DFT results

Y3ScCu4 (space group Im-3m) / WC / electronic DOS in a window of about ±0.4 eV centered on the Fermi energy: 0.760 states/eV per atom
Mn2SbBi (space group P-6m2) / DFT (PBE) / electronic DOS in a window of about ±0.4 eV centered on the Fermi energy: 0.563 states/eV per atom / spin polarization P close to the Fermi level: -8.29 % / maximum atom-resolved spin moment: 3.467 Bohr magnetons
Fe7WNi2 (space group Amm2) / DFT (PBEsol) / electronic DOS in a window of about ±0.4 eV centered on the Fermi energy: 0.879 states/eV per atom / spin polarization P close to the Fermi level: -4.91 % / maximum atom-resolved spin moment: 2.488 Bohr magnetons / energy relative to the composition-weighted average of Fe4Ni and W4Ni in their Fmmm forms: 7.394 meV/atom
In2V2O3S3 (space group C2), Cl-for-S substitution (Cl_{S}) (4-fold site), x_Cl = 11.1% / DFT (PBE) / electronic DOS in a window of about ±0.4 eV centered on the Fermi energy: 0.359 states/eV per atom / spin polarization P close to the Fermi level: 63.03 % / M_tot per cell: 11.83 Bohr magnetons / maximum atom-resolved spin moment: 1.425 Bohr magnetons